## bismuth oxytelluride (I4/mmm, No. 139)
HISS results
remark: without LO-TO splitting
highest phonon wavenumber at q = 0 (without LO–TO splitting): 408 cm-1

## Sn2GeSi9 (P3m1)
DFT (PBEsol) results
incompressibility: 78 GPa

## intermetallic Y₃LuCo₄ (Cm, No. 8), at 7.5 GPa
HSE06 hybrid DFT results
remark: doubtful: it relaxed to a cell whose proportions differ from the given one's by over 8%
mean atomic volume: 18.0 Å^3/atom

## AlCoCuNi (Pmmm)
r2SCAN meta-GGA results
incompressibility: 169 GPa

## barium aluminum indium oxide BaAlInO₄ (P6₃, No. 173)
r2SCAN+D3(BJ) results
remark: doubtful: it includes the strain energy of another functional's geometry
energy relative to the composition-weighted average of BaAl₂O₄ and BaIn₂O₄ in their P6322 forms: -1.802 meV/atom

## lanthanum rhodium germanide La₂Rh₃Ge (R-3m, No. 166)
r2SCAN meta-GGA results
resistivity ρ at 300 K: 29.1 uOhm cm

## intermetallic MgScPtZn (F-43m, No. 216)
DFT (PBEsol) results
wavenumber of the lowest-lying optical phonon at the Brillouin zone centre (negative if imaginary): 90.64 cm-1
electron-phonon interaction constant lambda: 0.418
electron mean free path at room temperature: 6.404 nm

## magnesium zinc sodium fluoride MgZnNa₂F₆ (Fm-3m, No. 225)
r2SCAN meta-GGA results
remark: without LO-TO splitting
highest phonon wavenumber at q = 0 (without LO–TO splitting): 579 cm-1